Simulation summary

[HSE06 ΔSCF on r2SCAN+rVV10 geometries] hydroxylated m-HfO2(001) at a bridging OH coverage of 7.6 nm⁻², surface Hf atom (bonded to 6 O, and to Br of the adsorbate; 1.1 Å below the adsorbate-free surface's top heavy atom) beside reacted HBr (split into Br (on Hf) and H (on O)), coverage 0.95 × 10¹⁴ cm⁻² (remark: its lab check passed, but had no case like this; its calibration, in a metal, may not carry over; other products may be lower; less sure for a transition metal in a compound): core-level Hf 4f7/2 binding energy (from the vacuum level of the adsorbate-free surface, calibrated to one measured line) = 21.72 eV
[LAK on r2SCAN geometries] amorphous In-Ga-Zn-O (In:Ga:Zn = 1:1:2), Ga atom (bonded to 4 O at 1.83 to 1.86 Å), sample 8, generated by quenching, no defect introduced (remark: such values missed their lab check; a learned potential made the glass): quadrupole coupling C_Q of ⁷¹Ga = 19.9 MHz
[HSE06 on r2SCAN geometries] heavily doped InGaZnO4 (R3m) in which 1.4×10²¹ tantalum atoms per cm³ replace 11.1% of the gallium atoms, crystalline, Ga and Zn in distinct layers, ordered neutral dopants, lattice constants fixed at pristine r2SCAN values, dopant site symmetry m, SOC neglected (remark: not checked against measurements; another form is close in energy, and other methods may prefer it): Fermi level above the conduction band edge (undoped host with as many electrons in rigid bands) = 1.896 eV, density of states at the Fermi level (undoped host with as many electrons in rigid bands) = 3e+21 per eV per cm³
[r2SCAN ΔSCF on r2SCAN+rVV10 geometries] bare monoclinic ZrO2(-111), C atom (bonded to 3 H and C; one of 2 alike) of intact adsorbed ZnEt2, coverage 0.75 per nm² (remark: not checked against measurements): core-level C 1s binding-energy shift (relative to C bonded to 3 H and C in gaseous ZnEt2) = -0.68 eV, initial-state part of the C 1s shift (relative to C bonded to 3 H and C in gaseous ZnEt2) = 0.72 eV, final-state (screening) part of the C 1s shift (relative to C bonded to 3 H and C in gaseous ZnEt2) = -1.40 eV
[r2SCAN+rVV10//rev-vdW-DF2] reaction H2* → 2 H* on Rh(111) precovered with 2.5 Me-amd per nm², 1.57 nm² cell, Me-amd: N,N'-dimethylacetamidinate (remark: the same calculation in rev-vdW-DF2 missed its lab check on clean surfaces' barriers; it may split as it lands; the slab's lower magnetic state isn't used): activation barrier from the adsorbed reactant = 0.01 eV
[PBE0-D3(BJ)/SMD//B3LYP-D4] the aqueous cleavage of the Si-O bond of Si(CH3)(OH)2-OSiH3 (a cluster model of a low-k organosilicate) by water, 6 further explicit waters, in pure water, associative path (remark: this method missed its lab check; the change with temperature is unreliable): log10 of the Eyring rate per bond in s⁻¹ (80 °C, in pure water) = -2.5, log10 of the Eyring rate per bond in s⁻¹ (160 °C, in pure water) = -1.7
[ωB97M-V/SMD//B3LYP-D4] first transition state in the aqueous cleavage of the Si-O bond of Si(NH2)2(OH)-OSiH3 (a cluster model of silicon oxynitride) by OH⁻ with N(CH3)4⁺, 3 further explicit waters, etchant at 1 mol/L, its parts already together, associative path; at this point: Si-O forms: Si-O Wiberg bond order (bond to the leaving group) = 0.67, intrinsic atomic orbital charge on the central Si = 1.81 e, intrinsic atomic orbital charge on the leaving O = -1.02 e, Si-O Wiberg bond order (forming bond) = 0.14
[r2SCAN] CdSe:I (wurtzite, P6₃mc) with I replacing 1.39% of the Se atoms (2.4×10²⁰ cm⁻³), periodic dopant array, charge state q = 0, cell fixed to the undoped r2SCAN+rVV10 lattice, no SOC (remark: not checked against measurements): Fermi level above the conduction band edge = 0.808 eV
[optB88-vdW//rev-vdW-DF2] O* on Al-terminated RuAl(100) pre-covered with 13.0 O nm⁻², 1.07 nm² surface supercell (remark: the same calculation in rev-vdW-DF2 missed its lab check on clean surfaces; the surface itself rearranges; the layer rearranges into a lower form than its reference; may include a further rebuilding of the surface): formation energy (against H2O(g) and H2(g)) = -1.10 eV, change in adsorption energy from the clean surface (positive if weaker) = 0.20 eV
[r2SCAN] amorphous In-Ga-Zn-O (In:Ga:Zn = 10:1:1), O atom (bonded to 4 In; 3.49 Å from the defect) at interstitial H (charge +1; as a hydroxyl; nearest metals Zn at 2.5 Å, In at 2.8 Å, In at 2.9 Å, In at 3.0 Å and In at 3.0 Å) (remark: such values missed their lab check; a learned potential made the glass; the structure isn't a minimum in HSE06; includes a lasting rearrangement of the glass): quadrupole coupling C_Q of ¹⁷O = -3.07 MHz, field-gradient asymmetry η = 0.15
[HSE06 on r2SCAN geometries] amorphous indium zinc oxide with an atomic In:Zn ratio of 1:1, O atom (bonded to 1 In and 2 Zn; 3.00 Å from the defect) at interstitial H (charge -1; as H on metal; nearest metals Zn at 1.6 Å, In at 2.0 Å, Zn at 2.4 Å, Zn at 2.7 Å and Zn at 3.1 Å) (remark: such values missed their lab check; a learned potential made the glass; usually not the lowest form at this charge; includes a lasting rearrangement of the glass; the sign means little, as η is near 1): quadrupole coupling C_Q of ¹⁷O = 1.76 MHz
[HISS] HfO2/SiO2 on Si(110), Si dangling bond (backed by three Si, a centre of the Pb family) with added H near the interface, 0.9 Å into the Si from interface 1, the upper (110) face of Si against SiO2 (remark: one site in one model; a lower structure may be missing; the same calculation in HSE06 missed its lab check): passivation reaction energy (negative if exothermic) exchanging atoms with H2 molecules (Fermi level at mid-gap of Si) = -0.81 eV